We ran DFT-HSE06 on AlGa5Sb6 [No. 156] (remark: doubtful: it includes the strain energy of another functional's geometry) and found that its ΔH_f is -0.25 eV atom⁻¹.